Computed values

EAM (force field) run on TiCu8 in I4/mmm, no. 139 (remark: without LO-TO splitting) finished: maximum zone-center phonon frequency (no LO-TO splitting) = 279 cm^-1
r²SCAN+D3(BJ) run on ordered Hf0.5Zr0.5S1.5Te0.5 in P2/m, no. 10, neutral native hafnium interstitial, 24-atom cell, from the pure elements (remark: doubtful: it includes the strain energy of another functional's geometry) finished: E_form = -1.30 eV
BLYP run on YbPdBi in F-43m, no. 216, (110) surface, 11.7 Å film (remark: doubtful: it includes the strain energy of another functional's geometry) finished: specific surface energy = 0.43 J m⁻²
HSE06 run on ordered Sc0.75In0.25N in Cmmm, no. 65, zirconium replacing scandium (site 3 of 3), 1 in 12 (remark: doubtful: it includes the strain energy of another functional's geometry) finished: substitution energy E_sub = 0.60 eV
GGA-PBEsol run on LuRe2 in P63/mmc finished: near-Fermi-level density of states (DOS, window half-width ≈ 0.4 eV) = 0.711 states/eV per atom
r²SCAN run on CoIn2O4 in Fd-3m, no. 227, neutral cobalt vacancy, 28-atom cell finished: avg. 1NN radial relaxation around the defect (+ outward, − inward) = 0.179 Å, maximum host-atom displacement Δr_max = 0.192 Å
r²SCAN run on Gd2Au2Sn in P4/mbm, no. 127 finished: near-Fermi-level density of states (DOS, window half-width ≈ 0.4 eV) = 0.474 states/eV per atom, DOS spin polarization near E_F = -6.86 %, largest atomic spin magnetic moment = 7.117 μB
evGW@r²SCAN run on MgCdZnSe3 in Cm, no. 8 finished: calculated widest band gap in the vicinity of the Fermi level = 2.756 eV, calculated HOMO-LUMO gap = 2.756 eV
r²SCAN run on CdCN2 in R-3m, Lu substituting for Cd, 1 in 13 finished: calculated widest band gap in the vicinity of the Fermi level = 2.740 eV, calculated HOMO-LUMO gap = 0.000 eV
MACE-MPA-0 (machine-learned potential) run on Mg2Hg4S2TeSe3 in Cm, no. 8 finished: polycrystalline shear wave velocity = 1.457 km/s, Debye temperature Θ_D from the average sound velocity = 158.2 K
HSE06 run on Y3LuS3O4 in Amm2 (remark: doubtful: it includes the strain energy of another functional's geometry) finished: energy relative to the composition-weighted average of Y4S3O4 and Lu4S3O4 in their Amm2 forms = -2.728 meV per atom
SevenNet-l3i5 (machine-learned potential) run on Ti2Nb2CN3 in P4mm, no. 99, neutral carbon-on-nitrogen antisite defect (site 3 of 3), 32-atom cell, from the pure elements finished: E_form = 1.07 eV
r²SCAN+SOC run on Hf4Rh3Zn in I4/mmm, no. 139 finished: near-Fermi-level density of states (DOS, window half-width ≈ 0.2 eV) = 0.558 states/eV per atom
MACE-MPA-0 (machine-learned potential) run on V3Pt5 in Amm2 finished: Debye temperature Θ_D from the average sound velocity = 317.7 K
HSE06 run on L12 NbRh3, (111) surface, 11.1 Å film (remark: doubtful: it includes the strain energy of another functional's geometry) finished: specific surface energy = 2.65 J m⁻²
LDA+U run on Li7TaO6 in R3, no. 146 finished: calculated widest band gap in the vicinity of the Fermi level = 4.499 eV, calculated HOMO-LUMO gap = 4.499 eV